DFT results

RbSr2AsI2 in P-6m2 by PET-OMAD-S (machine-learned potential) => energy of formation -1.44 eV/atom
ordered Ga0.125Al0.875P in R3m by LDA => mean electron mass 0.33 m_e